compound & space group & system & functional & remark & incompressibility [GPa] & observed \\
\hline
cubic TiCu3 intermetallic & Fm-3m, no. 225 & - & PET-OMAD-S (machine-learned potential) & - & 148 & - \\
tetragonal Zn2Hg3Te5 (zinc mercury telluride) & I-4m2, no. 119 & on the lattice of Cd2Hg3Te5 & PET-OMat-S+D3(BJ) (machine-learned potential) & - & 26 & - \\
Nb5W4Ta & P4/mmm & - & HSE06 & - & 234 & - \\
cubic gold monosulfide & Fm-3m, no. 225 & - & rev-vdW-DF2 & - & 113 & - \\
cubic Nb6MnTl intermetallic & Pm-3, no. 200 & - & HSE06 & - & 192 & - \\
zinc-blende beryllium selenide & F-43m, no. 216 & - & r2SCAN & - & 80 & bulk modulus 92.2 GPa \\
monoclinic WIr2 intermetallic & C2/m, no. 12 & - & PBEsol & - & 366 & - \\
orthorhombic InAl3PSb3 & Pmm2, no. 25 & - & PBEsol & - & 57 & - \\
rhombohedral Al4BAs4Sb & R3m, no. 160 & - & MACE-MPA-0 (machine-learned potential) & - & 78 & - \\
tetragonal Nb2VCr intermetallic & P4/mmm, no. 123 & - & MACE-MPA-0 (machine-learned potential) & - & 195 & - \\
orthorhombic Mn2Hg5Ga intermetallic & Pbam, no. 55 & - & PBEsol & not the ground state & 61 & - \\
MnFe2Ni5 & Cmmm & - & MEAM (force field) & - & 178 & - \\
cubic HfFeRhIn intermetallic & F-43m, no. 216 & on the lattice of HfFeRhAl & MACE-MPA-0 (machine-learned potential) & - & 291 & - \\
rhombohedral Sc2Y2GaN5 (scandium yttrium gallium nitride) & R-3m, no. 166 & on the lattice of Sc2In2GaN5 & r2SCAN & - & 252 & - \\
NbAs2 & C2/m & started as C2 & r2SCAN & - & 135 & - \\
rhombohedral Mg3Al2O6 (magnesium aluminum oxide) & R3m, no. 160 & - & HSE06 & - & 169 & - \\
tetragonal Ti4RuPt intermetallic & P4/mmm, no. 123 & - & MACE-MPA-0 (machine-learned potential) & - & 181 & - \\
monoclinic Rb2LaYTe4 (rubidium lanthanum yttrium telluride) & P2/m, no. 10 & - & r2SCAN & - & 28 & - \\
rhombohedral Ir3Sn4 intermetallic & R-3m, no. 166 & - & MACE-MPA-0 (machine-learned potential) & - & 149 & - \\
tetragonal Pt2CoAl4 intermetallic & P4/mmm, no. 123 & - & r2SCAN & - & 163 & - \\
Cu6SnMoS8 & F-43m & - & MACE-MPA-0 (machine-learned potential) & - & 55 & - \\
hexagonal Zr3TiSb2As2 & P-6m2, no. 187 & P3m1 order with 15% unlike pairs & PET-MAD-S 1.6 (machine-learned potential) & - & 103 & - \\
NaSrGeNbO6 & F-43m & - & PBEsol & - & 190 & - \\
NbOs3 & Pm-3m & - & HSE06 & - & 363 & - \\
trigonal Ti3TaCd2C2 (titanium tantalum cadmium carbide) & P3m1, no. 156 & - & r2SCAN & - & 130 & - \\
tetragonal Ti2PtSiGe & I4/m, no. 87 & - & PET-OMat-S (machine-learned potential) & - & 153 & - \\
tetragonal ErZrCo2 intermetallic & P4/mmm, no. 123 & - & MACE-MPA-0 (machine-learned potential) & - & 108 & - \\
NiCrSb2 & P63/mmc & on the lattice of NiWSb2 & PBEsol & - & 69 & - \\
Na2Zn2GeSn & P-6m2 & on the lattice of Sr2Zn2GeSn & r2SCAN & - & 13 & - \\
orthorhombic TiTaRh5Pt intermetallic & Pmm2, no. 25 & - & HSE06 & - & 282 & - \\
Fe2Al3Ga & Fd-3m & - & PBEsol & - & 150 & - \\
Fe3Ge & Fm-3m & - & MACE-MPA-0 (machine-learned potential) & - & 187 & - \\